* amorphous In-Ga-Zn oxide (In:Ga:Zn = 1:4:1), O atom (neighbours Ga at 1.79 Å (which has 4 O), In at 2.09 Å (5 O), In at 2.14 Å (4 O); 2.48 Å from the defect) at interstitial H (charge -1; as H on metal; nearest metals In at 1.9 Å, In at 2.1 Å, Ga at 2.8 Å, In at 3.0 Å and Ga at 3.0 Å): r²SCAN (remark: such values missed their lab check; a learned potential made the glass; usually not the lowest form at this charge) ¹⁷O QCC (C_Q) 5.33 MHz, EFG asymmetry parameter η 0.43
* aqueous Zr(OH)₃-OZr(OH)₃ + OH⁻ reaction (Zr–O cleavage, ZrO₂ cluster model), 2 extra explicit H2O, [etchant] = 1 M, hydrolysis pathway: ωB97M-V/SMD//B3LYP-D4 (remark: this method missed its lab check; the change with temperature is unreliable; the metal has fewer neighbors than in many solids, so may react far more easily than its film; the metal may hold too few waters; ωB97M-V's barriers on metals are below measured ones; forms with a further bridge, which can be much lower, were left out) largest free energy barrier at 80 °C measured from the reactants or any preceding minimum 49.0 kJ/mol, common logarithm of the transition-state theory (TST) rate per bond per second in 1 molar etchant at 80 °C 5.6
* gas-phase dissociation CoCp(C4H6)⁺ → CoCp + 1,3-C4H6⁺, ligand: butadiene: ωB97M-V//ωB97X-D3(BJ) (remark: not checked against measurements; the double hybrid and the other functionals disagree) ΔE of dissociation at 0 K 4.50 eV
* tetragonal SrTiO3 (space group I4/mcm), Cr on Ti's site, charge +1, spin 1/2, about C1 symmetry, nucleus: Ti with 6 O at 1.83 to 2.09 Å, 3.94 Å from the atom with the most spin: r²SCAN on HSE06 geometries (remark: hardly checked against measurements for such a metal; some of the distortion may be the host's own; in a test radical the isotropic part was over 25% off the all-electron value) isotropic hyperfine parameter a for ⁴⁷Ti 0.51 MHz, dipolar hyperfine constant T for ⁴⁷Ti (A∥ = a_iso + 2T) -0.07 MHz
* HfO₂/SiO₂:N/Si(001), Hf atom (bonded to 4 O at 1.95 to 2.16 Å and 1 N at 2.04 Å; 0.4 Å into the amorphous HfO2 from the SiO2/HfO2 interface nearest the channel's lower face) in a stack: HSE (remark: one small model of the interface) q_Hf (IAO, ground state) 1.56 e
* interstitial hydrogen in amorphous indium tungsten oxide (In:W = 5:1), sample #5, 165 atoms: HSE (remark: a learned potential made the glass; the activation energy is too high, to judge by measurements on In-Ga-Zn oxides) percolation barrier for migration, referenced to the deepest site, charge +1 1.09 eV
* Ga(C₂H₅)₂F + Zn(C₂H₅)₂ → Ga(C₂H₅)₃ + Zn(C₂H₅)F (gas-phase ligand exchange): CCSD(T)//ωB97X-D3(BJ) (remark: not checked against measurements) enthalpy change of the reaction at 298 K 15.2 kJ/mol
* a-InZnO (In:Zn = 5:1), O atom (bonded to 2 In and 2 Zn at 1.98 to 2.40 Å), quenched sample no. 7, free of defects: r²SCAN with semicore states (remark: such values missed their lab check; a learned potential made the glass; the sign means little, as η is near 1) ¹⁷O QCC (C_Q) 2.27 MHz